Simulation summary

At the HSE06-D3(BJ)//r2SCAN+rVV10 level, the reaction O-H* + TiCp(NMe2)3 → O-Ti(NMe2)3* + CpH (first ligand exchange) on anatase TiO2(001) with a terminal hydroxyl coverage of 4.7 OH/nm² (periodic surface cell, 1.28 nm²) (remark: r2SCAN+rVV10 missed its lab check on barriers; a barrierless path may exist; a lower path may exist) shows a transition-state energy relative to the separated reactants of 0.24 eV.
According to rev-vdW-DF2 on r2SCAN+rVV10 geometries, the reaction Ti-O + H2 → Ti-H + H-O of one molecule with one Ti-O bond in amorphous SrTiO3 (at one 1.84 Å bond picked for a low product, with the attacked Ti bonded to 5 O, and the leaving O to 1 Ti and 4 Sr at angles of 89°, 95°, 105° and 159° to the bond) (remark: barely checked against measurements; a learned potential made the glass; other bonds change too; probably about 0.2 eV too low, to judge by coupled cluster on molecules; the search is unsure in glasses with a metal; reducing the cations instead may be far more favourable; the attacked bond doesn't fully break) has a transition-state energy relative to the gas-phase molecule and pristine glass of 1.30 eV.
According to r2SCAN+rVV10, the etch step (*NH)2(*O)SiF + HF(g) + HF(g) → (*NH)(*O)SiF2 + *NH2 + HF(g) (HF breaking the Si-N back bond, with a second HF as the proton's relay) on Si2N2O (amorphous, surface groups per nm²: 1.7 NH2, 3.4 OH, 3.4 NH) (before its 1.71 Å bond breaks, the reacting Si has bonded neighbors F at 1.59 Å, O at 1.64 Å and N at 1.69 and 1.71 Å, simulation cell area 1.18 nm²) (remark: this method missed its lab check on barriers; a higher saddle may lie on the way; its edge-sharing tetrahedra may be unusually reactive; one patch of a glass that a learned potential made; one site of one small amorphous model; the saddle covers only a later part of the step; the saddle covers only part of the step; the surface is metastable, as it has a lower form) has a transition-state energy relative to the separated reactants of -0.92 eV and a ΔE‡_rev (adsorbed products → TS) of 0.83 eV.
According to PBE0-D3(BJ) on r2SCAN+rVV10 geometries, the reaction Si-F + H2S → Si-SH + HF of one molecule with one Si-F bond in fluorinated silicate glass (SiOF) containing 7 at.% F (Si36F8O68 cell) (avg. over 3 typical bond sites) (remark: barely checked against measurements; the glass is a bond-switching model; probably about 0.2 eV too low, to judge by coupled cluster on molecules) has a transition-state energy relative to the gas-phase molecule and pristine glass of 1.80 eV and a reaction barrier measured from the molecule's most stable state beside the bond of 1.86 eV.
At the PBE0-D3(BJ) on r2SCAN+rVV10 geometries level, the reaction Si-O + HCl → Si-Cl + H-O of one molecule with one Si-O bond in glassy Hf2Si2O5N2 (one typical bond, r = 1.67 Å, θ(Si–O–Si) = 129°, nearest neighbors of attacked Si: 2 O and 2 N, of leaving O: 2 Si) (remark: barely checked against measurements; a learned potential made the glass; other bonds change too; probably about 0.2 eV too low, to judge by coupled cluster on molecules; the search is unsure in glasses with a metal; the highest of 2 saddles) shows a transition-state energy relative to the gas-phase molecule and pristine glass of 1.57 eV and a reaction barrier measured from the molecule's most stable state beside the bond of 0.15 eV.
According to PBE0-D3(BJ) on r2SCAN+rVV10 geometries, the reaction W-O + NH3 → W-NH2 + H-O of one molecule with one W-O bond in glassy WO3 (avg. over 3 typical bond sites) (remark: barely checked against measurements; a learned potential made the glass; its cells are open ones, with large voids; probably about 0.2 eV too low, to judge by coupled cluster on molecules; the search is unsure in glasses with a metal; at some sites the attacked bond doesn't fully break) has a transition-state energy relative to the gas-phase molecule and pristine glass of 0.83 eV.
At the PBE0-D3(BJ) on r2SCAN+rVV10 geometries level, the reaction Ca-O + HF → Ca-F + H-O of one molecule with one Ca-O bond in glassy CaMgSi2O6 (at a representative 2.43 Å Ca–O bond, with the attacked Ca coordinated by 7 O, and the leaving O by 1 Si and 3 Ca at 105°, 110° and 117° to that bond) (remark: barely checked against measurements; a learned potential made the glass; other bonds change too; probably about 0.2 eV too low, to judge by coupled cluster on molecules; the search is unsure in glasses with a metal) shows a transition-state energy relative to the gas-phase molecule and pristine glass of 0.27 eV and a reaction barrier measured from the molecule's most stable state beside the bond of 0.85 eV.
At the r2SCAN on r2SCAN+rVV10 geometries level, the reaction Si-O + HF → Si-F + H-O of one molecule with one Si-O bond in glassy La2Si2O7 (local environment of one typical 1.61 Å bond: 4 O around the attacked Si, 1 Si and 3 La around the departing O, with angles of 94°, 96° and 145° to the bond at the latter) (remark: barely checked against measurements; a learned potential made the glass; other bonds change too; probably about 0.2 eV too low, to judge by coupled cluster on molecules; the search is unsure in glasses with a metal; the attacked bond doesn't fully break) shows a transition-state energy relative to the gas-phase molecule and pristine glass of 0.77 eV.